Simulation summary

Calculations on an ordered monolayer of the amine C8H19N (R-NH2 → RNH2*, R = octyl) on clean (0001) facet of α-phase Al₂O₃ (5.11 molecules per nm², 1 per cell) with r2SCAN+rVV10 on rev-vdW-DF2 geometries (remark: not checked against measurements) yield a SAM formation energy per molecule vs the unfunctionalized surface and gas-phase precursor (negative if exothermic) of -2.14 eV.

With HISS, we obtain for interstitial fluorine in amorphous indium gallium zinc oxide (In:Ga:Zn = 3:1:1) (at a site where it rests at charge -1 as a fluoride ion, with F bonded to In at 2.15 Å, In at 2.27 Å, In at 2.38 Å, Fermi level at the conduction band minimum, against ½F2) (remark: a learned potential made the glass; not checked against measurements; one site in one model; includes a lasting rearrangement of the glass) an energy required to form the defect in charge state -1 of -3.42 eV.

Calculations on the reaction Mo(CH2CHCH2)Cp(CO)2* → Mo(cyclo[CCHCHCHCH])(CH2CHCH2)(CO)2* + H* on Mo(110) with rev-vdW-DF2 (remark: this method puts whole depositions too far uphill) yield a reaction energy relative to isolated adsorbed species, without coadsorbate interactions of -0.68 eV.

With transition-state theory on r2SCAN+rVV10, we obtain for the reaction Si-H* + Si2H6 → Si-SiH3* + SiH4 on Si(110), with one H on each top Si atom (1.25 nm² cell, gas at 10 Pa) (remark: this method missed its lab check on sticking probabilities) an Arrhenius activation energy of the surface reaction starting from the adsorbed state at 250 °C of 2.29 eV, a log10(ν / s⁻¹) of the reaction out of the adsorbed state at 250 °C of 11.3, a log10 of the rate constant from the adsorbed state in s⁻¹ at 250 °C of -10.7, a base-10 logarithm of the reverse rate coefficient in s⁻¹ at 250 °C of -12.7 and a log10 of the reaction probability at 250 °C of -24.4.

Calculations on S substituting for one Ru atom at a depth of 4.2 Å in Ru(0001) with RPBE on rescaled rev-vdW-DF2 geometries (remark: the same calculation in rev-vdW-DF2 missed its lab check on pure metals) yield a formation energy of substitutional S on the Ru site relative to H₂S(g) − H₂(g) and Ru(s) of 2.34 eV.

Calculations on polar orthorhombic (Pca21) Hf0.5Zr0.5O2 with Y on 6.25% of the cation sites and compensating vacancies on 1.56% of the O sites ((001) film at -2% biaxial strain, one quasi-random Hf15Zr15Y2O63 cell, uniform polarization reversal with the polar and spacer layers swapping roles) with r2SCAN+rVV10 yield a mean anion displacement relative to the cations of 0.559 angstrom and a path-averaged dynamical charge of the anion of -2.04 e.

With LAK on r2SCAN geometries, we obtain for an In atom (bonded to 6 O; to 5 O without the defect; 2.64 Å from the defect) at an O vacancy (charge +2; the missing O was bonded to 3 In; nearest metals In at 2.3 Å, In at 2.5 Å, In at 2.6 Å, In at 2.6 Å and Ga at 3.5 Å) in amorphous indium gallium oxide with an atomic In:Ga ratio of 3:1 (remark: such values missed their lab check, which had only other elements; a learned potential made the glass) a ¹¹⁵In quadrupole coupling C_Q (eQV_zz/h) of 117 MHz.

With ωB97M-V/SMD//B3LYP-D4 with no outer waters, we obtain for [Ga(NO₃)₂(H₂O)₄]⁺ in aqueous solution (octahedral, singlet, ligand bound by 2 O; ligand, in any protonation state: nitrate) a HOMO energy of -11.121 eV, a LUMO level (possibly a diffuse orbital) of 0.336 eV, a solvation energy from a continuum solvent model of -407.5 kJ/mol and an electric dipole moment with respect to the center of mass of 2.72 D.

With r2SCAN, we obtain for In-doped wurtzite GaN with In on 16.7% of cation sites ((0001) film at +2% biaxial strain, one quasi-random Ga40In8N48 cell) (remark: not checked against measurements) a unit-cell dimension a of 3.309 angstrom and a lattice constant c of 5.215 angstrom.

Calculations on the reaction C2H5* → CH3* + CH2* on Si-terminated PtSi(011) (axes b < a < c) with RPBE//rev-vdW-DF2 (remark: not checked against measurements) yield a reaction energy relative to isolated adsorbed species, without coadsorbate interactions of 0.39 eV.

With B2GP-PLYP-D3(BJ)//ωB97X-D3(BJ), we obtain for the vapor-phase elimination of atomic Br from RuBr₂(CO)₃ to give RuBr(CO)₃ (remark: not checked against measurements) a bond dissociation energy (BDE) at 0 K of 2.62 eV.

With HSE06 on r2SCAN geometries, we obtain for an In atom (neighbours O at 2.06, 2.09, 2.11 and 2.17 Å; nearest metal Zn at 2.98 Å; 2.07 Å from the defect) at an O vacancy (charge +1; the missing O was bonded to 3 In and 1 Ga; nearest metals In at 2.1 Å, In at 2.2 Å, In at 2.3 Å, Ga at 2.3 Å and Ga at 3.3 Å) in glassy InGaZnO₄ (remark: a learned potential made the glass; it may ionize in a larger cell; this form is never the stable one in HSE06) a s-orbital spin population in the atom's PAW sphere of 0.032 electrons, an atomic p spin population (PAW sphere) of 0.025 electrons and a d component of the site-projected spin magnetisation (PAW sphere) of 0.010 electrons.

With r2SCAN+rVV10, we obtain for a free-standing Hf₀.₅Zr₀.₅O₂ slab (parent phase: polar orthorhombic Pca21, orientation: (100), cation layers: 6) (polar axis c, Hf and Zr in alternate planes, with 1 HCl taken up on each face per 26 Å² cell) (remark: the same calculation in HSE06 missed its lab check; sensitive to the arrangement of H; the k-mesh can miss a band edge) an ionization energy from the bulk VBM at the positive polar surface of 8.33 eV and a bulk-based ionization potential (IP) of the negative polar face of 8.56 eV.

With TASK, we obtain for D022 niobium trialuminide (D022 structure) (remark: not checked against measurements) a specific Sharvin conductance, (001) plane of 0.0932 ×10¹⁵ S/m², a specific Sharvin conductance, (100) plane of 0.0848 ×10¹⁵ S/m², a specific Sharvin conductance, (110) plane of 0.0837 ×10¹⁵ S/m², a specific Sharvin conductance, (101) plane of 0.0910 ×10¹⁵ S/m², a specific Sharvin conductance, (111) plane of 0.0881 ×10¹⁵ S/m² and an average Sharvin conductance per unit area over all plane orientations of 0.0922 ×10¹⁵ S/m².

With transition-state theory on CCSD(T)//PBE0-D3(BJ), we obtain for the gas-phase reaction AlH2(iPr) → AlH + C3H8 (remark: not checked against measurements) a log10 of the high-pressure-limit unimolecular rate constant k∞ in s⁻¹ at 200 °C of -13.3, a log10 of the high-pressure-limit unimolecular rate constant k∞ in s⁻¹ at 300 °C of -8.8 and a log10 of the high-pressure-limit unimolecular rate constant k∞ in s⁻¹ at 400 °C of -5.6.

With rev-vdW-DF2, we obtain for the reaction Ti(CH3CH(CH3)O)* + H* → Ti* + CH3CH(CH3)OH* on Si-terminated C49-TiSi2(021) (axes a < c < b) (remark: this method missed its lab check; only an estimate, as no saddle converged) an activation barrier with respect to the separately adsorbed reactants of 2.21 eV.